Relaxed structures from a DFT study of a free-standing (01-11) film of 6 cation layers cut from hexagonal (P-3m1) La2O3; indexed on a 3.9 × 3.9 × 6.1 Å cell, 2×1 cell, with 2 × (O added as a peroxide) on each face per 55 Å² cell

They can include metastable forms, forms that only their symmetry keeps from distorting, and reference structures, such as a clean host or a free molecule. Many lattices were held, and may come from another functional. Learned potentials proposed many of the starting structures, and made any amorphous part.

A film (24 La and 40 O atoms), relaxed in r2SCAN+rVV10:
64
Lattice="7.8549 0 0 1.9637 6.9654 0 0 0 31" pbc="T T F"
O 1.958 3.605 7.009
O 5.898 3.605 7.009
O 1.966 0.087 7.178
O 5.895 0.086 7.189
La 3.93 1.143 7.756
La 7.858 1.146 7.753
La 3.93 4.942 8.163
La 7.859 4.941 8.18
O 1.975 3.063 8.381
O 5.888 3.064 8.382
O 1.972 6.012 8.927
O 5.89 6.011 8.928
O 3.93 1.631 10.068
O 7.858 1.633 10.065
La 1.967 2.798 10.807
La 5.893 2.797 10.806
O 3.931 4.655 10.972
O 7.859 4.658 10.952
La 1.967 6.494 11.233
La 5.893 6.493 11.235
O 1.966 0.649 11.973
O 5.894 0.648 11.972
O 1.965 3.353 13.074
O 5.897 3.353 13.073
La 3.931 4.487 13.754
La 7.858 4.488 13.759
O 1.965 6.306 14.046
O 5.895 6.305 14.045
La 1.967 1.208 14.267
La 5.895 1.208 14.266
O 3.931 2.345 14.924
O 7.858 2.346 14.927
O 3.93 4.98 16.053
O 7.858 4.98 16.055
La 1.967 6.116 16.712
La 5.893 6.117 16.712
O 1.966 1.014 16.944
O 5.893 1.014 16.945
La 3.932 2.844 17.228
La 7.859 2.844 17.231
O 1.968 3.977 17.906
O 5.895 3.977 17.907
O 1.962 6.663 19.011
O 5.889 6.663 19.011
La 1.964 0.821 19.727
La 5.891 0.821 19.726
O 3.95 2.665 19.996
O 7.878 2.666 19.994
La 1.956 4.535 20.184
La 5.883 4.535 20.184
O 3.917 5.674 20.925
O 7.844 5.674 20.924
O 1.994 1.361 22.002
O 5.922 1.361 22.002
La 3.981 2.39 22.725
La 7.908 2.39 22.727
O 2.005 4.323 22.682
O 5.932 4.323 22.682
La 3.987 6.201 23.259
La 7.914 6.201 23.258
O 3.974 0.352 23.786
O 7.901 0.351 23.787
O 1.355 4.065 23.991
O 5.282 4.065 23.991

A film (24 La and 40 O atoms), relaxed in r2SCAN+rVV10:
64
Lattice="7.8549 0 0 1.9637 6.9654 0 0 0 31" pbc="T T F"
O 1.347 3.275 7.001
O 5.275 3.274 7
O 2.002 0.022 7.203
O 5.93 0.022 7.204
La 3.979 1.138 7.733
La 7.906 1.138 7.733
O 1.998 3.015 8.309
O 5.924 3.015 8.309
La 3.972 4.95 8.264
La 7.9 4.949 8.266
O 1.987 5.977 8.989
O 5.913 5.977 8.989
O 3.907 1.665 10.066
O 7.835 1.665 10.066
La 1.946 2.803 10.807
La 5.873 2.803 10.807
O 3.943 4.673 10.999
O 7.871 4.674 10.997
La 1.955 6.518 11.265
La 5.882 6.518 11.266
O 1.953 0.676 11.98
O 5.88 0.676 11.98
O 1.959 3.359 13.085
O 5.887 3.359 13.085
La 3.923 4.492 13.76
La 7.85 4.493 13.761
O 1.956 6.324 14.043
O 5.884 6.323 14.043
La 1.958 1.222 14.28
La 5.886 1.221 14.279
O 3.922 2.356 14.939
O 7.849 2.356 14.939
O 3.922 4.996 16.061
O 7.849 4.996 16.062
La 1.958 6.13 16.721
La 5.885 6.13 16.721
O 1.955 1.028 16.957
O 5.882 1.029 16.957
La 3.923 2.86 17.239
La 7.85 2.86 17.24
O 1.959 3.993 17.915
O 5.886 3.993 17.915
O 1.951 6.676 19.02
O 5.878 6.676 19.02
La 1.953 0.834 19.735
La 5.881 0.834 19.735
O 3.942 2.679 20.003
O 7.87 2.679 20.003
La 1.945 4.549 20.193
La 5.872 4.549 20.193
O 3.906 5.687 20.934
O 7.834 5.687 20.934
O 1.985 1.375 22.011
O 5.913 1.375 22.011
La 3.972 2.403 22.735
La 7.899 2.403 22.736
O 1.996 4.337 22.691
O 5.923 4.337 22.691
La 3.978 6.214 23.268
La 7.905 6.214 23.267
O 3.965 0.364 23.797
O 7.892 0.364 23.797
O 1.346 4.078 24
O 5.274 4.078 24

A film (24 La and 40 O atoms), relaxed in r2SCAN+rVV10:
64
Lattice="7.8549 0 0 1.9637 6.9654 0 0 0 31" pbc="T T F"
O 1.962 3.616 7.018
O 5.893 3.617 7.017
O 1.964 0.102 7.189
O 5.892 0.101 7.19
La 3.928 1.159 7.763
La 7.856 1.159 7.763
La 3.928 4.955 8.177
La 7.856 4.955 8.178
O 1.967 3.077 8.39
O 5.89 3.077 8.39
O 1.965 6.025 8.935
O 5.892 6.025 8.934
O 3.928 1.645 10.075
O 7.856 1.646 10.075
La 1.965 2.811 10.815
La 5.891 2.812 10.815
O 3.929 4.67 10.968
O 7.856 4.671 10.968
La 1.965 6.507 11.24
La 5.892 6.506 11.24
O 1.965 0.661 11.98
O 5.892 0.661 11.98
O 1.964 3.369 13.081
O 5.892 3.369 13.082
La 3.928 4.503 13.768
La 7.856 4.503 13.767
O 1.965 6.32 14.059
O 5.892 6.321 14.059
La 1.965 1.221 14.274
La 5.892 1.222 14.275
O 3.928 2.362 14.932
O 7.856 2.361 14.931
O 3.928 4.989 16.069
O 7.856 4.988 16.068
La 1.964 6.129 16.726
La 5.892 6.129 16.725
O 1.964 1.031 16.942
O 5.892 1.03 16.94
La 3.928 2.848 17.233
La 7.856 2.847 17.232
O 1.964 3.982 17.919
O 5.893 3.981 17.919
O 1.964 6.691 19.019
O 5.892 6.69 19.019
La 1.965 0.845 19.759
La 5.891 0.845 19.761
O 3.929 2.681 20.03
O 7.855 2.681 20.035
La 1.965 4.541 20.185
La 5.892 4.54 20.185
O 3.929 5.707 20.924
O 7.856 5.706 20.926
O 1.966 1.326 22.065
O 5.891 1.326 22.066
O 1.97 4.274 22.61
O 5.888 4.275 22.61
La 3.929 2.397 22.825
La 7.856 2.397 22.819
La 3.929 6.193 23.236
La 7.856 6.192 23.238
O 3.929 0.284 23.812
O 7.856 0.285 23.808
O 1.962 3.734 23.982
O 5.895 3.734 23.983
